{"formula": "Mg₆Sr₃Si₅(11-20) surface", "sg": "P6₃/m, no. 176", "xc": "r2SCAN meta-GGA", "surface energy [J m⁻²]": 0.81}